{"formula": "Cs3YU2Se6", "sg": "C2/m", "xc": "r2SCAN+rVV10 shifted to the HSE06 gap", "n(0)": 2.55, "electronic dielectric constant": 6.53, "index of refraction at 589 nm": 2.10, "optical anisotropy Δn in the long-wavelength limit": 0.482, "birefringence at 589 nm": 0.309, "energy at which direct absorption first reaches 1 per micrometre [eV]": 1.10}
{"formula": "CsLuMnO3", "sg": "Cmcm", "xc": "r2SCAN+U shifted to the HSE06 gap", "n(0)": 1.88, "electronic dielectric constant": 3.55, "index of refraction at 589 nm": 1.93, "optical anisotropy Δn in the long-wavelength limit": 0.067, "birefringence at 589 nm": 0.076, "reciprocal dispersive power": 24}
{"formula": "ZnS", "sg": "P3m1", "xc": "r2SCAN shifted to the HSE06 gap", "n(0)": 2.28, "electronic dielectric constant": 5.21, "index of refraction at 589 nm": 2.37, "optical anisotropy Δn in the long-wavelength limit": 0.007, "birefringence at 589 nm": 0.008, "reciprocal dispersive power": 20, "measured": "ZnS (phase not stated): electronic permittivity 5; ZnS (wurtzite, P63mc): size of the birefringence 0.004 (single crystal, at 1400 nm); ZnS (zincblende, F-43m): refractive index 2.25 (at 10600 nm)"}
{"formula": "FrLiCdO2", "sg": "C2/m", "xc": "r2SCAN shifted to the HSE06 gap", "n(0)": 1.97, "electronic dielectric constant": 3.87, "index of refraction at 589 nm": 2.06, "optical anisotropy Δn in the long-wavelength limit": 0.082, "birefringence at 589 nm": 0.118, "energy at which direct absorption first reaches 1 per micrometre [eV]": 2.61}
{"formula": "C12H16NiO2S8", "sg": "P-1", "xc": "r2SCAN+rVV10 shifted to the HSE06 gap", "n(0)": 2.48, "electronic dielectric constant": 6.16, "index of refraction at 589 nm": 2.02, "optical anisotropy Δn in the long-wavelength limit": 1.339, "birefringence at 589 nm": 0.452, "energy at which direct absorption first reaches 1 per micrometre [eV]": 0.96}
{"formula": "NaLaCl4", "sg": "C2/c", "xc": "r2SCAN+rVV10 shifted to the HSE06 gap", "n(0)": 1.75, "electronic dielectric constant": 3.06, "index of refraction at 589 nm": 1.77, "optical anisotropy Δn in the long-wavelength limit": 0.033, "birefringence at 589 nm": 0.036, "reciprocal dispersive power": 43}
{"formula": "KCaAs", "sg": "P4/nmm", "xc": "r2SCAN+rVV10 shifted to the HSE06 gap", "n(0)": 2.36, "electronic dielectric constant": 5.58, "index of refraction at 589 nm": 2.69, "optical anisotropy Δn in the long-wavelength limit": 0.047, "birefringence at 589 nm": 0.053, "energy at which direct absorption first reaches 1 per micrometre [eV]": 2.42}
{"formula": "SrBiCr2O6", "sg": "P1", "xc": "r2SCAN+U shifted to the HSE06 gap", "n(0)": 2.64, "electronic dielectric constant": 6.95, "index of refraction at 589 nm": 2.73, "optical anisotropy Δn in the long-wavelength limit": 0.488, "birefringence at 589 nm": 0.367, "energy at which direct absorption first reaches 1 per micrometre [eV]": 1.80}